Simulation summary

Ru(0001) surface with a 1/4 ML p(2×2) oxygen adlayer in hcp hollow sites, Ru atom (in C14H17Ru; bonded to 10 C) of the adsorbed product of the step Ru(EtCp)2 → C14H17Ru* + H* (Ru(EtCp)2 dissociates at a C-H bond of an ethyl's CH3), adsorbed at an areal density of 0.99/nm² by PBEsol ΔSCF on r²SCAN+rVV10 geometries (remark: its lab check passed, but had no case like this; the product may have lower forms; less sure for a transition metal in a compound) -> binding energy E_b of the ruthenium 3d5/2 level with respect to the Fermi energy after calibration to one experimental line 280.03 eV, Ru 3d5/2 binding energy shift relative to the substrate peak 0.04 eV